Simulation summary

HISS run on interstitial C atom close to the interface between SiO2 and 4H-SiC(1-100), 5.7 Å into the amorphous SiO2 from interface 1, bonded to 1 O + 1 Si at charge +2, bonded to 1 O + 2 Si at charge -2 (remark: one site in one model; one charge is only metastable; includes a wider rearrangement of the stack; the defect moves or rebonds away from this site; the same calculation in HSE06 missed its lab check) finished: transition level above valence band of 4H-SiC (-1/-2) = 4.96 eV